DFT results

Crystal, Symmetry, Theory, Result
orthorhombic Nb3 Si4 Ti3, Amm2, r²SCAN, average volume of titanium atoms by Bader partitioning 11.2 Å³; average volume of niobium atoms by Bader partitioning 16.0 Å³; average volume of silicon atoms by Bader partitioning 18.2 Å³
Ce5Hf2O12, C2/m, r2SCAN+U, average volume of cerium atoms by Bader partitioning 17.8 Å³; average volume of hafnium atoms by Bader partitioning 9.8 Å³; average volume of oxygen atoms by Bader partitioning 15.0 Å³
orthorhombic B8 V3 W3, Pmm2, r²SCAN, average volume of vanadium atoms by Bader partitioning 8.3 Å³; average volume of tungsten atoms by Bader partitioning 12.9 Å³; average volume of boron atoms by Bader partitioning 7.9 Å³
orthorhombic F11 Pa1 Ra2, Ibam, r²SCAN, average volume of radium atoms by Bader partitioning 30.1 Å³; average volume of protactinium atoms by Bader partitioning 14.3 Å³; average volume of fluorine atoms by Bader partitioning 15.5 Å³